compound  symmetry  case  method  remark  result  measured
Lu$_4$ScAl$_5$  P4/mmm  -  DFT (r2SCAN)  -  energy of formation -0.4 eV per atom  -
AlCo$_3$  Pm-3m  FM configuration  DFT (PBEsol)  -  net moment 0.9 μB per atom  -
Cr$_{13}$Sn$_3$  Pm-3m  -  PET-OMat-S (machine-learned potential)  -  shear modulus (Hill average) 73.54 GPa; Young's modulus (Hill average) 180.4 GPa; elastic constant C11 196.6 GPa; elastic constant C12 66.65 GPa; elastic constant C44 79.90 GPa; Poisson's ratio (Hill average) 0.227  -
Mn4NiIr3  I4/mmm  -  hybrid DFT (HSE06)  doubtful: it includes the strain energy of another functional's geometry  energy of formation -0.3 eV per atom  -
AlGaNb$_2$O$_8$  Cm  -  PBE0  -  calculated band gap 5.8 eV  -
RuFeCo$_4$  Pmmm  -  DFT (PBEsol)  -  density 9.931 g/cm³; mean distance to the nearest neighbour 2.458 Å; lattice constant a 2.522 Å; lattice constant b 3.481 Å; lattice constant c 7.477 Å; mean distance from the Co site to its 12 nearest neighbours 2.491 Å  -
Zr$_6$SiAs$_2$  P-62m  -  DFT (r2SCAN)  -  bulk modulus 134 GPa  -
SrCaAs$_4$O$_8$  Cm  -  r2SCAN+D3(BJ)  -  hole mass (harmonic mean over directions) 1.103 m_e; median energy of the optical transitions 8.174 eV  -
TiMo$_3$Se$_2$Te$_6$  P3m1  -  rev-vdW-DF2  -  density of states within about 0.4 eV of the Fermi level 0.338 states/eV per atom  -
TaSn2Pt2Te10  C2/m  -  DFT-LDA  -  density of states within about 0.4 eV of the Fermi level 0.509 states/eV per atom  -
LiZrRhSn  F-43m  -  DFT-LDA  -  volume 16 Å³ per atom  -
Y$_2$In$_4$O$_9$  Cm  biaxial ε$_∥$ = +1%, (001) plane  PET-MAD-S 1.6 (machine-learned potential)  -  energy relative to the unstrained cell 2.257 meV/atom; mean in-plane stress, positive in tension 2.788 GPa  -
RuAl2  Fm-3m  on the lattice of PtAl2  LDA (VWN)  -  density of states within about 0.2 eV of the Fermi level 0.432 states/eV per atom; mean Fermi velocity 7.324 10⁵ m/s  -
Pd3Au2Ga2  C2/m  -3% uniaxial strain along [001]  HSE12s  -  calculated band gap 0.0 eV  -
CoW  Pm-3m  -  DFT (PBEsol)  not the ground state  density 15.40 g/cm³; mean distance to the nearest neighbour 2.571 Å; lattice constant a 2.969 Å; mean distance from the W site to its 8 nearest neighbours 2.571 Å  -
Ca$_4$Ag$_3$Ge  R-3m  uniaxially strained by +1.6% along [11-20]  mBEEF  -  density of states within about 0.2 eV of the Fermi level 0.428 states/eV per atom  -
Al$_3$SbO$_7$  R3m  -  GW (G₀W₀@HSE06)  -  calculated smallest direct gap 5.289 eV  -
Pt4CoCu5  C2/m  -  DFT (PBEsol)  -  net moment 0.3 μB per atom  -
Ta$_2$GaC  R-3m  -  DFT (r2SCAN)  -  density 12.82 g/cm³; mean distance to the nearest neighbour 2.336 Å; lattice constant a 3.122 Å; mean distance from the Ta site to its 3 nearest neighbours 2.167 Å  Ta2GaC (P63/mmc): density 13.05 g/cm³ (theoretical density from lattice parameters)
Ca$_3$LaSe$_4$  Cmmm  with the lattice vectors of Sr$_3$LaSe$_4$  hybrid DFT (HSE06)  -  calculated band gap 0.0 eV  -
Y6MoO12  R-3  -  r2SCAN+D3(BJ)  doubtful: the result may have an error that comes from the set-up or the analysis  mean electron mass 6.26 electron masses  -
Pt$_3$Au$_2$Ga$_2$  R-3m  -  DFT (r2SCAN)  without LO-TO splitting  top optical phonon 215 cm⁻¹  -
B20 cobalt monogermanide  P2$_1$3  biaxial ε$_∥$ = +0.75%, (111) plane  DFT (PBEsol)  -  volume 12 Å³ per atom  -
AuHg$_2$GaTe$_4$  I-4  -  DFT (r2SCAN)  -  bulk modulus 46 GPa  -
gold tribromide  P2$_1$/c  with the lattice vectors of AuCl$_3$  HSE06+D3(BJ)  -  calculated smallest direct gap 1.236 eV  -
Sc$_3$SbIn$_2$F$_{14}$  Imm2  at 15 GPa  GLLB-SC  -  calculated band gap 5.7 eV  -
CoPt5  P4/mmm  -  EAM (force field)  -  volume 14 Å³ per atom  -
Cu$_2$In$_3$Au$_2$  C2/m  -  PET-MAD-S 1.6 (machine-learned potential)  -  lowest optical phonon at the zone centre (negative if imaginary) 45.06 cm⁻¹  -
AgCu$_2$Sn$_4$  C2/m  -  DFT (r2SCAN)  -  density of states within about 0.2 eV of the Fermi level 0.354 states/eV per atom  -
GaInPAs  I-4m2  -  PBEsol0  -  calculated band gap 1.6 eV  -
trigonal VWS3Se  #156  at 6 GPa  r2SCAN+D3(BJ)  -  change in volume -8.884 %  -
CuGa$_4$AlTe$_8$  P-42m  uniaxially strained by -3% along [001]  DFT (PBEsol)  -  median energy of the optical transitions 3.021 eV; energy relative to the unstrained cell 3.047 meV/atom; uniaxial stress, positive in tension -1.066 GPa  -